crystal & system & method & remark & min. Mo-Mo bond distance [Å] & length of the longest molybdenum–molybdenum bond [Å] & Mo(surface)-As(adsorbate) bond distance [Å] \\
\hline
bare Mo(110) & surface Mo atom (bonded to 10 Mo, and to As of the adsorbate; 0.1 Å above the adsorbate-free surface's top heavy atom) beside intact adsorbed AsH3, coverage 0.89 per nm² & r²SCAN+rVV10 & at best metastable, as a reacted form is lower & 2.72 & 3.16 & 2.59 \\